r2SCAN gives CaIr4P3 (P4/mmm) a magnitude of the Ir quadrupole coupling constant of 92.1 MHz and a highest-frequency Ir NQR line of 51.2 MHz.
r2SCAN+rVV10 predicts that Ru (0001)/LaScO<sub>3</sub> (010) (remark: this method failed a lab check: a work of adhesion's change between two substrates) has a separation work of 1.28 J m-2, a work of adhesion (lesser of the work of separation and twice the metal surface energy) of 1.28 J m-2 and an equilibrium wetting angle θ<sub>eq</sub> of 127 °.
r2SCAN gives monoclinic terbium erbium actinium oxide TbErAc2O6 (P21/c) (remark: 4f levels left out) a spin-orbit-corrected formation energy per atom of -3.769 eV per atom.
DD-RSH-CAM gives substitutional germanium on the phosphorus site in monoclinic PdP<sub>2</sub> (C2/c) an acceptor level (0/-) above E<sub>v</sub> of 0.02 eV and an acceptor level (0/-) below E<sub>c</sub> of 0.84 eV.
r2SCAN with spin–orbit coupling predicts that BaCaLa2Co (P4/mmm) has a magnetic anisotropy constant K of -0.12 MJ/m³ and a magnetocrystalline anisotropy energy of -0.14 meV per magnetic atom.
r2SCAN+rVV10 gives amorphous silicon-carbon (88 at.% Si and 12 at.% C, 2.257 g/cm3) (remark: a learned potential made the glass) an average atomic coordination of 3.930.
HSE06 with spin–orbit coupling gives n-type conduction in cubic Zn<sub>2</sub>TiO<sub>4</sub> (Fd-3m) a thermopower S with 1e+18 carriers/cm³ at 300 K of -785 μV K⁻¹, a thermopower S with 1e+19 carriers/cm³ at 300 K of -587 μV K⁻¹, a thermopower S with 1e+20 carriers/cm³ at 300 K of -389 μV K⁻¹ and a thermopower S with 1e+21 carriers/cm³ at 300 K of -196 μV K⁻¹.
r2SCAN+rVV10 with HSE06 band edges gives Sb(0001) on Si3N4(10−10) (α-silicon nitride structure) an E<sub>c</sub> − E<sub>F</sub> at the interface of 3.24 eV.
r2SCAN+rVV10 gives monoclinic C<sub>4</sub>H<sub>8</sub>Cl<sub>2</sub>CoO<sub>2</sub> (C2/c) (T = 300 K) a median free path ℓ of the phonons that carry heat of 3.6 nm and a median relaxation time of heat-carrying phonons of 1.6 ps.
r2SCAN with HSE06 band edges gives substitutional tungsten on the niobium site in triclinic KLi<sub>4</sub>NbO<sub>5</sub> (P-1) a zero-phonon line for hole capture in charge state 0 of 4.17 eV, a Franck-Condon shift d<sub>FC</sub> for capture of a hole by a center of charge 0 of 1.11 eV, a mean energy of the phonons coupled to hole capture by a centre of charge 0 of 83 meV, an emission peak energy for radiative hole capture in charge state 0 of 3.06 eV and a PL band width W(300 K) for hole capture by the 0 state of 0.75 eV.
r2SCAN+U gives Sr2CaPuO6 (P21/c) a size of the spin moment per plutonium atom with spin-orbit interaction included of 0.02 μB and a net μ<sub>spin</sub> (SOC) of 0.01 μB per formula unit.
HSE06 gives hydrogen in an interstitial position in cubic Li<sub>2</sub>MgSi (P-43m) a transition level (+/-) above E<sub>v</sub> of 0.12 eV and a transition level (+/-) below E<sub>c</sub> of 0.38 eV.
r2SCAN gives trigonal AlGeP (P3m1) a h⁺ polaron eff. mass of 0.40 m₀.
r2SCAN predicts that Ti2RhPtCu2Al2 (P-4m2) has a principal component of the electric field gradient at the platinum site of -0.29 ×10²¹ V/m² and a platinum electric field gradient (EFG) asymmetry parameter of 0.00.
r2SCAN+U+rVV10 predicts that CsNiIrBr6 (P312) has a principal component of the electric field gradient at the iridium site of 2.11 ×10²¹ V/m², an iridium electric field gradient (EFG) asymmetry parameter of 0.00, a magnitude of the Ir quadrupole coupling constant of 41.6 MHz and a highest-frequency Ir NQR line of 20.8 MHz.
r2SCAN gives cubic Mn<sub>4</sub>P<sub>6</sub>N<sub>12</sub>S (I-43m) (T = 300 K) a four-phonon percentage of the total scattering rate of heat-carrying phonons of 3 and a percentage of lattice thermal conductivity from wave-like tunnelling of 1.
r2SCAN gives alpha-eucryptite (LiAlSiO<sub>4</sub>) (R3) (remark: signs depend on the cell's orientation) an ionic Pockels coefficient r33 of 0.03 pm/V, an ionic Pockels coefficient r22 of -0.01 pm/V, an ionic Pockels coefficient r11 of -0.01 pm/V, an ionic Pockels coefficient r51 of -0.01 pm/V, an ionic Pockels coefficient r41 of 0.00 pm/V and an ionic Pockels coefficient r13 of 0.00 pm/V.
r2SCAN+rVV10 predicts that monoclinic Cs<sub>6</sub>I<sub>5</sub> (C2/m) has a distance to the convex hull of 55 meV/atom, a cohesion energy of 2.67 eV per atom, a mass per unit volume of 3.53 g/cm^3 and a spin-orbit-corrected formation energy per atom of -1.572 eV per atom.
HSE06 gives Ba3MgPt2O9 (P-3m1) a maximum absolute local magnetic moment on Pt (atomic-sphere integration) of 0.39 μB and a maximum absolute local magnetic moment on O (atomic-sphere integration) of 0.16 μB.
r2SCAN+rVV10 shifted to the HSE06 gap gives orthorhombic Cs(O<sub>2</sub>)<sub>4</sub> (Immm) a n at 589 nm of 4.17.
r2SCAN+rVV10 predicts that tetragonal C4H12AuN (P4/nmm) has a magnitude of the Au quadrupole coupling constant of 3.01 MHz and a highest-frequency Au NQR line of 1.51 MHz.
HSE06 with spin–orbit coupling predicts that n-type conduction in monoclinic Li<sub>2</sub>B<sub>6</sub>O<sub>9</sub>F<sub>2</sub> (Cc) has a thermopower S with 1e+21 carriers/cm³ at 900 K of -50 μV K⁻¹.
r2SCAN gives the 193Ir Mössbauer spectrum of BaIrCuGa (R3m) a QS(Ir) of 4.41 mm/s, a principal component of the electric field gradient at the iridium site of 28.6 ×10²¹ V/m² and an iridium electric field gradient (EFG) asymmetry parameter of 0.00.
r2SCAN with HSE06 band edges predicts that F on O's site in Ca2VO4Cl (Pbcm) (site 8e at 0.21 0.57 0.03, in the growth that favours it most) (remark: further charges may be stable) has a formation energy ΔE<sub>f</sub> with the Fermi level at the center of the bandgap of 0.46 eV.